Formula; Space group; Functional; Energy relative to the R3m structure [meV/atom]
SiC; P-6m2; PET-MAD-S 1.6 (machine-learned potential); 1413